DFT results

formula, space group, method, result
hexagonal YPO4, P6222, DFT-r2SCAN, mean Bader basin volume V_Bader of Y 12.6 Å^3; mean Bader basin volume V_Bader of P 2.7 Å^3; mean Bader basin volume V_Bader of O 15.8 Å^3
tetragonal Br2 Cs1 Na1, "P4/nmm, tetragonal", r2SCAN+rVV10, mean Bader basin volume V_Bader of Cs 42.2 Å^3; mean Bader basin volume V_Bader of Na 9.3 Å^3; mean Bader basin volume V_Bader of Br 46.5 Å^3